DFT results

formula & space group & case & theory & DOS within ~0.4 eV of E$_F$ [states/eV per atom] \\
\hline
HfPTe & C2/m & neutral Te vacancy, supercell of 30 atoms & DFT-PBEsol & 0.246 \\